Computed values

Li4FeN2 (space group Immm); r2SCAN meta-GGA; electronic density of states near the Fermi level (within about 0.2 eV): 0.351 states/eV per atom; spin polarization near E_F: 61.92 %; highest spin magnetic moment among all atomic sites: 2.289 Bohr magnetons; Poisson's ratio from the Hill-averaged bulk and shear moduli: 0.261; longitudinal sound velocity v_l (polycrystalline): 6.464 km s⁻¹; S-wave velocity of the polycrystalline material: 3.675 km s⁻¹
AgCu2H4Rb (space group F-43m); DFT (PBEsol); electronic density of states near the Fermi level (within about 0.2 eV): 0.079 states/eV per atom